## gaseous SnMe3(OSiH3), name: trimethyl(siloxo)tin
binary-encounter-Bethe (BEB) theory on G0W0 levels//ωB97X-D3(BJ) results
remark: not checked against measurements
Maxwellian electron-impact ionization rate coefficient at Te = 2 eV: 3.9e-16 m³/s
Maxwellian electron-impact ionization rate coefficient at Te = 3 eV: 3.6e-15 m³/s
Maxwellian electron-impact ionization rate coefficient at Te = 5 eV: 2.5e-14 m³/s
Maxwellian electron-impact ionization rate coefficient at Te = 10 eV: 1.4e-13 m³/s